First-principles data

r²SCAN+rVV10 run on Ba2Bi2O5 (Pmn21) finished: formation energy = -2.1 eV/atom
r2SCAN run on NpAuPb (No. 216) finished: formation energy = -0.5 eV/atom